Calculated properties

A 2D form of BSe (space group Fmm2) (2-layer-thick film) was studied in v2-sregTM (remark: doubtful: the result may owe much to the strain of another method's geometry), where its CBM depth below vacuum equals 3.1 eV. Within PBEsol, stannite Cu2HgSiTe4(100) surface (9.1 Å thick film) is found to have a CBM depth below vacuum of 4.8 eV. Within PBEsol, Ca4BiTe2I(100) surface (space group I4/mmm) (12.7 Å thick film) is found to have a CBM depth below vacuum of 3.0 eV. A 2D form of Sn3Se3S (space group P2_1/m) (2-layer-thick film) was studied in optB86b-vdW, where its CBM depth below vacuum equals 4.7 eV. Within HISS+SOC, the (100) surface of Fr2VOF5 (space group I4mm) (12.7 Å film) is found to have a CBM depth below vacuum of 4.0 eV. The (010) surface of Cs2Cd2SnTe4 (space group C2/m) (4.6 Å film) was studied in r2SCAN, where its CBM depth below vacuum equals 2.6 eV. Within PBEsol, GaAlNP(11-20) surface (space group P3m1) (3.5 Å thick film) is found to have a CBM depth below vacuum of 3.2 eV. Within r²SCAN+D3(BJ)-ATM, the (100) surface of SrGaAlSe4 (space group P4/nbm) (15.3 Å film) is found to have a CBM depth below vacuum of 3.8 eV. Within PBEsol, LiCl(101) surface (space group P4_2/mnm) (10.1 Å thick film) is found to have a CBM depth below vacuum of 1.7 eV. The (001) surface of CuWO4 (space group P21/c) (10.5 Å film) was studied in PBEsol (remark: not the ground state), where its CBM depth below vacuum equals 6.3 eV. The Ge(Sn) defect in a sheet of SnPtO4 (doped with 16.7% germanium) was studied in HSE06, where its CBM depth below vacuum equals 4.8 eV. Within PBEsol, BeZnGe2As4(100) surface (space group I-4) (11.0 Å thick film) is found to have a CBM depth below vacuum of 4.4 eV. Within PBEsol, Pb4SSe2Te(11-20) surface (space group R3m) (10.8 Å thick film) is found to have a CBM depth below vacuum of 4.0 eV. Ga6PAs5(100) surface (space group C2) (17.9 Å thick film) was studied in PBEsol+D3(BJ), where its CBM depth below vacuum equals 4.1 eV. A (10-10) thin film of BaO (t ≈ 8 Å, outermost Ba atoms replaced with Sr) was studied in r2SCAN, where its CBM depth below vacuum equals 1.3 eV. Within BEEF-vdW, a 2D form of Pt2SSe3 (remark: doubtful) is found to have a CBM depth below vacuum of 4.8 eV. MgLa2VO6(11-20) surface (space group R-3) (5.5 Å thick film) was studied in HSE06, where its CBM depth below vacuum equals 1.9 eV. CsICl6(11-20) surface (space group R-3m) (15.0 Å thick film) was studied in LDA, where its CBM depth below vacuum equals 5.7 eV. Within r²SCAN+D3(BJ), CsO4Br(001) surface (space group I4_1/amd) (11.1 Å thick film) is found to have a CBM depth below vacuum of 3.3 eV. Tl5Cl3Br2(010) surface (space group C2/m) (4.4 Å thick film) was studied in vdW-DF2, where its CBM depth below vacuum equals 2.7 eV. Cd3Zn2Te5(010) surface (space group Cm) (6.7 Å thick film) was studied in BEEF-vdW, where its CBM depth below vacuum equals 3.9 eV. A 2D form of AuPS2 (space group Pm) (2-layer-thick film) was studied in HSEsol (remark: doubtful), where its CBM depth below vacuum equals 3.7 eV. Within MS-PBEl, LaAuO(101) surface (space group P4/nmm) (7.0 Å thick film) is found to have a CBM depth below vacuum of 2.8 eV. Within HSE06, ScInZnSe3(110) surface (space group Cmcm) (7.5 Å thick film) is found to have a CBM depth below vacuum of 3.1 eV. The (100) surface of Cs2MoOBr5 (space group I4mm) (11.2 Å film) was studied in LDA, where its CBM depth below vacuum equals 5.1 eV. Within WC, Hg5S3Se2(100) surface (space group C2) (9.5 Å thick film) is found to have a CBM depth below vacuum of 4.6 eV. The (100) surface of BiBO3 (space group P21/c) (12.4 Å film) was studied in r²SCAN+D3(BJ), where its CBM depth below vacuum equals 1.8 eV. Within MS-B86bl, a (11-20) thin film of SrBiO3 (approximately 12 Å thick, indexed in the ordered unit cell, with Se on the outermost O sites) is found to have a CBM depth below vacuum of 5.1 eV. Within r2SCAN, SrAlSiH(11-20) surface (space group P3m1) (4.2 Å thick film) is found to have a CBM depth below vacuum of 3.1 eV. Within SG4, Hg3STe2(100) surface (space group Cmc2_1) (20.0 Å thick film) is found to have a CBM depth below vacuum of 4.7 eV. Within r²SCAN+D3(BJ)-ATM, YAl3O6(100) surface (space group C2/c) (9.6 Å thick film) is found to have a CBM depth below vacuum of 2.0 eV. RhPSe(001) surface (space group P2_13) (11.6 Å thick film) was studied in MGGAC, where its CBM depth below vacuum equals 5.0 eV.